{"compound": "Pa2W2O11", "space_group": "C2/m, no. 12", "method": "DFT (r2SCAN)", "calculated density [g/cm^3]": 5.70, "ΔE vs. competing phases [meV per atom]": 47, "cohesive energy of the solid [eV per atom]": 6.95}
{"compound": "LiTaN2", "space_group": "Pnma", "method": "DFT (r2SCAN)", "net magnetic moment μ [μ_B/atom]": 0.00}
{"compound": "Li6AsF3", "space_group": "Cmcm, no. 63", "method": "DFT (r2SCAN)", "electronic contribution to the dielectric constant from r2SCAN": 3.92}
{"compound": "Gd4N3H2F", "space_group": "R3m", "method": "DFT (r2SCAN)", "calculated energy gap [eV]": 0.45}
{"compound": "Na3Ni2(SO4)2F3", "space_group": "Fmm2, no. 42", "method": "DFT (r2SCAN)", "V/N [Å^3/atom]": 12.0}
{"compound": "BaZn2Sb2", "space_group": "Pnma", "method": "HSEsol", "net magnetic moment μ [μ_B/atom]": 0.00}
{"compound": "Al8C3N4", "space_group": "R-3m, no. 166", "method": "DFT (PBE)", "modulus of elasticity in shear [GPa]": 104, "Young's modulus E [GPa]": 259}
{"compound": "BaCdSe2", "space_group": "I4/mcm", "method": "r2SCANh", "enthalpy of formation [eV per atom]": -1.56}
{"compound": "MnThF6", "space_group": "Fm-3m", "method": "the learned potential PET-OMATPES, at its own relaxed structure and not DFT's", "MLIP-optimized volume [Å^3/atom]": 20.45, "MLIP formation energy of the MLIP-relaxed structure [eV per atom]": -3.788, "energy above hull (E_hull) from relaxation with only a machine learning interatomic potential [meV per atom]": 95}
{"compound": "Na3Sn2NbN4", "space_group": "P-3m1", "method": "DFT (r2SCAN)", "calculated energy gap [eV]": 1.45}
{"compound": "NiMnAl2O6", "space_group": "R3, no. 146", "method": "r2SCAN+U", "largest atomic magnetic moment [μB]": 2.67, "volume magnetization μ0M [T]": 0.13, "energy by which FM order is favored over the best competing order [meV per magnetic atom]": -3}
{"compound": "RbFeMoF6", "space_group": "I-4m2", "method": "r2SCAN+U", "enthalpy of formation [eV per atom]": -2.78}